{"compound": "clean In2O3(111) (bixbyite, space group Ia-3)", "system": "surface In atom (bonded to 5 O; 0.9 Å below the adsorbate-free surface's top heavy atom) beside intact adsorbed MoF6, adsorbed at an areal density of 0.56/nm²", "method": "r2SCAN on r2SCAN+rVV10 geometries", "remark": "partly dissociated, with a bond stretched by over 18%; at best metastable, as a reacted form is lower; a bond of the surface opens", "net Bader charge of the indium atom in the ground state [e]": 1.90, "net Bader charge of the core-ionized indium atom, core-hole charge included [e]": 2.33}